First-principles data

ordered Mn₃Al₀.₇₅Ga₀.₂₅ (space group Im-3m) by DFT (PBEsol) -> energy of mixing from Mn3Ga and Mn3Al in the Pm-3m structure 0.716 meV/atom
TiN3Cl3 (space group P-1), S substituting for Cl (site 2 of 3), 1 in 12 by r2SCAN+rVV10 -> substitution energy 2.63 eV
Ge3Te4 (space group C2/m), (010) surface, 9.9 Å film by DFT (PBEsol) -> density of states within about 0.2 eV of the Fermi level 0.430 states/eV per atom
Sr2MgMoO6 (space group P-1), P substituting for O (site 1 of 3), 1 in 18 by r2SCAN meta-GGA -> net spin moment of the cell 1 μB, largest spin moment on one atom 0.480 μB
D022 VAl3 (space group I4/mmm), Fe substituting for V, 20% Fe by DFT (PBEsol) -> density of states within about 0.4 eV of the Fermi level 0.384 states/eV per atom, spin polarisation near the Fermi level -14.14 %, net spin moment of the cell 1.754 μB, largest spin moment on one atom 1.548 μB
Na₂ThF₆ (sodium thorium fluoride) (space group P-31m), neutral interstitial Na, calculated in a cell of 27 atoms by r2SCAN meta-GGA -> largest shift of a host atom 0.191 Å
LiLaGe₂ (lithium lanthanum germanide) (space group Pnma), (001)-oriented surface, t_film = 21.5 Å by DFT (PBEsol) -> density of states within about 0.2 eV of the Fermi level 0.289 states/eV per atom
ZrReS₄ (zirconium rhenium sulfide), two-dimensional structure by HLE17 -> density of states within about 0.4 eV of the Fermi level 0.481 states/eV per atom
Au-Al compound AuAl (space group I4/mcm), (110)-oriented surface, t_film = 12.3 Å by DFT (PBEsol) -> surface energy 0.78 J/m2
CdZn4Se2Te3 (space group R3m), (11-20) surface, 8.4 Å film by HISS -> calculated band gap 2.84 eV
V-Sn compound VSn, (10-11) slab, thickness ~8 Å, Ge replacing the outermost Sn atoms by DFT (PBEsol) -> net magnetic moment 0.05 μB/atom
wurtzite indium(III) arsenide (space group P6₃mc), Na-for-In substitution, site fraction 1/18 by r2SCAN meta-GGA -> lattice constant a 4.311 Å, lattice constant c 7.121 Å, mean distance from the doped site to its 4 nearest neighbours 2.760 Å, change in volume per atom 0.635 %
Ta₃MoAs₃P (010) (space group Cm), t_film = 6.7 Å by r2SCAN meta-GGA -> work function 4.82 eV
CsLaPbF₆ (cesium lanthanum lead fluoride) (space group P3), neutral H in an interstitial position, calculated in a cell of 27 atoms by GAM -> net spin moment of the cell 1 μB, largest spin moment on one atom 0.191 μB
Mg-Ag-Sn compound Mg₄Ag₅Sn (space group P4/mmm), (110)-oriented surface, t_film = 7.2 Å by HSE06 hybrid DFT -> calculated band gap 0.00 eV
In5AlP4As2 (space group Pm), neutral As-on-P antisite (site 3 of 4), 24-atom cell by DFT (PBEsol) -> calculated widest gap near the Fermi level 0.508 eV, calculated gap between filled and empty levels 0.508 eV
Hf₄GeC₂Bi (11-20) (space group P-6m2), t_film = 8.3 Å by r2SCAN+SOC -> density of states within about 0.2 eV of the Fermi level 0.442 states/eV per atom
Ag₂ZnSnO₄ (silver zinc tin oxide) (space group Pc) by r2SCAN meta-GGA -> volume 15.0 Å³/atom
TiVS₃ (titanium vanadium sulfide) (space group P2₁/m) by DFT (PBEsol) -> lowest optical phonon at the zone centre (negative if imaginary) 146.6 cm⁻¹
beta-aluminium titanate (space group Cmcm) by RS-DDH -> calculated widest gap near the Fermi level 5.702 eV, calculated gap between filled and empty levels 5.702 eV
Y4ZnGa3 (space group Imm2), (100) surface, 7.9 Å film by r2SCAN+rVV10 -> work function 3.22 eV
Cd₄OF₆ (space group P4₂/nmc), H-for-F substitution (site 1 of 2), site fraction 1/24 by r2SCAN meta-GGA -> substitution energy 4.20 eV
Fe3C-type Pt₃Si (001), t_film = 5.5 Å by r2SCAN meta-GGA -> work function 5.24 eV
zinc metagermanate (ZnGeO₃) (space group Pnma), Ru-for-Ge substitution, site fraction 1/8 by DFT (PBEsol) -> calculated gap between filled and empty levels 0.129 eV